Simulation summary

| Formula | Symmetry | System | Functional | Remark | Result |
|---|---|---|---|---|---|
| clean 4H-SiC (11-20) | - | C atom (in C2H5O; bonded to 2 H, O and C) of reacted EtOH (split into C2H5O (on Si) and H (on C)), coverage 0.93 × 10¹⁴ cm⁻² | r2SCAN+rVV10 | other products may be lower | min. C-H bond distance 1.09 angstrom; d_max(C–H) 1.10 angstrom; C–O bond length 1.42 angstrom; bond length d(C-C) 1.51 angstrom; height z (z = 0 at the top heavy atom of the adsorbate-free surface) 2.3 angstrom |
| surface step Al(C2H5)3Br* → Al(C2H5)2Br* + C2H5* on Al-terminated ZrAl3(110) with the D0₂₃ structure | - | - | rev-vdW-DF2 | this method puts whole depositions too far uphill | energy of reaction with all species adsorbed separately -0.70 eV |
| the gas-phase abstraction Pt(CH3)2(cod) + NH2 → Pt(cyclo[CH2CH2CHCHCH2CHCHCH])(CH3)2 + NH3 | - | cod: 1,5-cyclooctadiene | ωB97X-D3(BJ) | - | net atomic charge of Pt in the first product by Hirshfeld partitioning 0.35 e; r(N–H) for the bond formed in the second product 1.01 angstrom; N–H Mayer bond order in the second product (new bond) 1.00; Hirshfeld charge on N in the second product -0.33 e |
| splitting of surface-bound SiHCl3 into adsorbed SiHCl2 and one chlorine adatom on the silicon-terminated (112) face of tetragonal WSi2 precovered with 6.4 bromine atoms per square nanometer | - | lateral cell area: 1.24 nm² | RPBE//rev-vdW-DF2 | the surface itself rearranges; the layer has a lower arrangement that the search missed; the barrier may be too high, as the path starts above the reactants' lowest state; the layer rearranges into a higher form than its reference, and a lower one may exist; the reactant is unbound in this method, so this means little | activation energy from the adsorbed reactant 3.30 eV |
| amorphous Si3N4 with 4.3 NH2 and 4.3 NH per nm² | - | etch step (*N)3SiF + HF(g) + NH3(g) → (*N)2SiF2 + *NH + NH3(g) (HF breaking the Si-N back bond, with NH3 as the proton's relay), at the Si that starts bonded to F at 1.60, N at 1.73, N at 1.76 and N at 1.78 Å, whose 1.73 Å bond breaks, 1.16 nm² cell | rev-vdW-DF2//r2SCAN+rVV10 | r2SCAN+rVV10 missed its lab check on barriers; a higher saddle may lie on the way; its edge-sharing tetrahedra may be unusually reactive; one patch of a glass that a learned potential made; one site of one small amorphous model; other bonds change too; the surface is metastable, as it has a lower form | relative TS energy (separated reactants = 0) -0.19 eV |
| a-InGaZnO (In:Ga:Zn = 5:1:3) | - | O atom (bonded to 2 In and 2 Zn; 2.72 Å from the defect) at an O vacancy holding two H (charge 0; as two H on metals; the missing O was bonded to 2 In, 1 Ga and 1 Zn; nearest metals Zn at 2.1 Å, Ga at 2.1 Å, In at 2.2 Å, In at 2.3 Å and In at 3.4 Å) | DFT-r2SCAN | such values missed their lab check; a learned potential made the glass | electric quadrupole coupling constant C_Q of the O-17 nucleus -3.12 MHz; asymmetry η_Q of the quadrupole coupling tensor 0.53 |
| β-gallium sesquioxide | C2/m | gallium-site magnesium neighboring oxygen-site nitrogen, charge +3, at a 6-fold site of Ga and a 3-fold site of O, C1 symmetry, local vibrational mode: the highest of 2 | DFT-r2SCAN | its lab check passed, but had no case like this | harmonic frequency ω 1106 cm⁻¹; ν̃_harm (¹⁴N → ¹⁵N at the defect's N) 1085 cm⁻¹ |
| a-In-Zn-O (cation ratio In:Zn = 2:1) | - | O atom (bonded to 2 In and 1 Zn; to 2 In and 2 Zn without the defect; 3.08 Å from the defect) at an O vacancy (charge +2; the missing O was bonded to 3 In and 1 Zn; nearest metals In at 2.3 Å, In at 2.3 Å, In at 2.6 Å, Zn at 2.7 Å and In at 3.3 Å) | LAK on r2SCAN geometries | such values missed their lab check; a learned potential made the glass; includes a lasting rearrangement of the glass | electric quadrupole coupling constant C_Q of the O-17 nucleus 5.19 MHz |